Calculations on a (100)-oriented AgAl₅ surface in No. 12 (14.0 Å thin film) with WC (remark: doubtful: it includes the strain energy of another functional's geometry) yield a surface energy γ of 1.0 J/m².
With PBE, we obtain for a (100)-oriented baddeleyite titanium dioxide surface (4.7 Å thin film) (remark: doubtful: it includes the strain energy of another functional's geometry) a surface energy γ of 0.9 J/m². In the lab, TiO2 (rutile, P42/mnm) shows a mean surface energy of 2.2 J/m² (calorimetry).
Calculations on a (110)-oriented ordered W₀.₅Mo₀.₅GeSi surface in No. 99 (4.6 Å thin film) with PET-OMat-S (machine-learned potential) yield a surface energy γ of 1.7 J/m².
With PET-OMAD-S (machine-learned potential), we obtain for a (11-20)-oriented CdPbSSe surface in No. 160 (6.1 Å thin film) a surface energy γ of 0.4 J/m².